Computed values

crystal; space group; method; remark; minimum optical phonon frequency ω_min at the Γ point (imaginary modes negative) [cm⁻¹]
CsAuH2; R-3m; PET-MAD-S 1.6 (machine-learned potential); doubtful: it relaxed to a cell whose proportions differ from the given one's by over 8%; 45.14